Calculated properties

Crystal	System	Functional	Remark	¹⁷O C_Q [MHz]
a-InGaZnO4 (cooling rate 3 K/ps)	O atom (bonded to 3 In and 1 Zn; 3.29 Å from the defect) at an O vacancy holding two H (charge +2; as one H on metal and a hydroxyl; the missing O was bonded to 3 Ga; nearest metals Ga at 1.6 Å, Ga at 2.1 Å, Ga at 2.7 Å, Ga at 2.9 Å and In at 3.4 Å)	LAK on r2SCAN geometries	such values missed their lab check; a learned potential made the glass; includes a lasting rearrangement of the glass	-1.71